DFT results

Sn on W's site in amorphous Ta40W35Si25, mean over sites by DFT-r2SCAN (remark: not checked against measurements; a learned potential made the glass; only 1 site gave a value; sites were chosen for an easy hop of the host's atom) → dopant–vacancy pair binding energy, adjacent W vacancy, positive if attractive 0.16 eV, ΔE‡ for the hop into a neighboring W vacancy 1.03 eV, difference in vacancy-mediated diffusion activation energy from W self-diffusion, taken as barrier difference less vacancy binding energy -1.90 eV
W-site La in amorphous WSi2, averaged over sites by PBEsol on r2SCAN geometries (remark: not checked against measurements; a learned potential made the glass; some hops differ from the host atom's; only 2 sites gave a value; sites were chosen for an easy hop of the host's atom) → dopant–vacancy pair binding energy, adjacent W vacancy, positive if attractive 1.96 eV